Simulation summary

Formula; System; Functional; Remark; Gibbs energy rise at 25 °C (between the two points that set ωB97M-V's barrier) [kJ/mol]
the aqueous cleavage of the Sc-O bond of Sc(OH)2(H2O)-OSc(OH)2(H2O) (a cluster model of Sc2O3) by HCl; 3 further explicit waters, etchant at 1 mol/L, its parts already together, a path on which the metal first binds the new group; B3LYP-D4/C-PCM; "this method missed its lab check; the metal has fewer neighbors than in many solids, so may react far more easily than its film; the metal may hold too few waters; ωB97M-V's barriers on metals are below measured ones; forms with a further bridge, which can be much lower, were left out"; 39.9
OH⁻-mediated scission of the Ge-O bond in Ge(OH)3-OH, in water; 3 further explicit waters, etchant at 1 mol/L, associative path; B3LYP-D4/C-PCM; this method missed its lab check; 34.2
Si-Ge bond oxidation in SiGe (modeled as a Si(OH)2F-GeH3 cluster) by peracetic acid (PAA) in aqueous solution; 3 further explicit waters, etchant at 1 mol/L, multistep oxidation; B3LYP-D4/C-PCM; "this method missed its lab check; ωB97M-V's barriers for Ge and SiGe are far above those from measured etch rates"; 47.7
aqueous Si-O bond scission in Si(NH2)3-OSiH3, a silicon oxynitride cluster, by HF in the presence of HCl; 3 further explicit waters, etchant at 1 mol/L, its parts already together, associative path; B3LYP-D4/C-PCM; "this method missed its lab check; probably overstates the barrier, as another protonated group would leave first"; 96.4